- Sr2IrPdN2 (Pmmm, No. 47): r2SCAN+rVV10 formation energy -0.71 eV per atom